Calculations on rhombohedral Y3HfZn2Al6 [R3m] with DFT (PBEsol) yield a mean density of states in a window of roughly ±0.4 eV centred on EF of 0.612 states/eV per atom. Calculations on monoclinic Pb2SnZnS4 [Pm] with hybrid DFT (HSE06) yield an enthalpy of formation of -0.51 eV per atom. With hybrid DFT (HSE06), we obtain for tetragonal Ta5Mo3 [P4/mmm] an enthalpy of formation of -0.19 eV per atom. With PBEsol+SOC, we obtain for cubic Laves phase UAl2 a mean density of states in a window of roughly ±0.2 eV centred on EF of 1.834 states/eV per atom, a maximum local spin moment of 1.744 μ_B and a largest single-atom μ_orb (magnitude) of 1.577 μ_B. Calculations on ZrPt5Co2 [I4/mmm] (no spin) with OFR2 (remark: doubtful: it includes the strain energy of another functional's geometry) yield an E − E(FM start) of 439.1 meV per Co atom. With PBEsol+SOC, we obtain for trigonal Mg2NiO3 [P-3m1] a magnetic moment per atom of 0.33 μ_B/atom. Calculations on triclinic C22H12S4 [P-1] (at p = 4 GPa) with rVV10 (remark: doubtful: the cell isn't fully relaxed) yield an effective mass of electrons of 2.52 m0. Calculations on alpha-Ta2C [P-3m1] ((11-20) in-plane biaxial strain of +1.5%) with DFT (r2SCAN) yield a relative change in the (11-20) interplanar spacing of -0.935 %. With hybrid DFT (HSE06), we obtain for SrN6 [P21/m] (+1.5% uniaxial strain along [100]) a theoretical band gap Eg of 5.19 eV. Calculations on rhombohedral CoCu6 [R-3m] with EAM (force field) yield a mean atomic volume of 11.7 Å³ per atom. With MACE-MPA-0 (machine-learned potential), we obtain for MnCu2TeO6 [R3] a mean atomic volume of 11.4 Å³ per atom. With MACE-MPA-0 (machine-learned potential), we obtain for Sr6Al2O [Fm-3m] a mean atomic volume of 32.5 Å³ per atom.